Simulation summary

Calculations on Mo₅Pt₃ (No. 65) (on the lattice of Nb5Pt3) with r²SCAN yield an average nearest-neighbor distance of 2.760 angstrom and a mean first-shell distance at the Mo site of 2.861 angstrom. With r²SCAN, we obtain for Si (Ia-3) (-2.4% biaxial strain in the (001) plane, other dimensions held) (remark: doubtful: the k-mesh, or the interpolation on it, may be too coarse) an average nearest-neighbor distance of 2.307 angstrom, a shortest Si–neighbor distance in the first coordination shell of 2.307 angstrom and a d_max from Si to its first coordination shell of 2.359 angstrom. With HSE06, we obtain for MgTl2SiTe4 (I-42m) (+3% uniaxial strain along [100], other dimensions held) an average nearest-neighbor distance of 2.814 angstrom, a shortest Mg–neighbor distance in the first coordination shell of 2.824 angstrom and a d_max from Mg to its first coordination shell of 2.824 angstrom. Calculations on D022 VAl3 (I4/mmm) (+1% biaxial strain in the (110) plane, other dimensions held) with r²SCAN yield an average nearest-neighbor distance of 2.648 angstrom, a shortest V–neighbor distance in the first coordination shell of 2.648 angstrom and a d_max from V to its first coordination shell of 2.805 angstrom.